HSE gives K2NaN9 (No. 12) an electron effective mass m* of 1.06 m_0. r2SCAN+SOC gives Sr4As2BrI (No. 166) an electron effective mass m* of 0.44 m_0. HLE17 gives MgHgZnS3 (P3m1) an electron effective mass m* of 0.22 m_0. DFT-LDA predicts that Na5LiO6 (Cm) has an electron effective mass m* of 1.03 m_0. GGA-PBEsol predicts that Li2Be2PAs (P4mm) has an electron effective mass m* of 0.31 m_0. DFT-LDA gives NaCa2TaO5 (No. 71) an electron effective mass m* of 1.48 m_0. HSE predicts that Sn3Ge2Si (I-4m2) has an electron effective mass m* of 0.02 m_0. optB86b-vdW gives In2SSe2 (No. 109) an electron effective mass m* of 0.21 m_0.